DFT results

At the rVV10 level, IrMoO5 (space group Pmma, no. 51) shows an electronic density of states near the Fermi level (within about 0.4 eV) of 0.386 states/eV per atom.